Compound & Symmetry & System & Method & Work function [eV] \\
\hline
NbSe2 & P63/mmc & sheet, 1 layer & LDA & 5.18 \\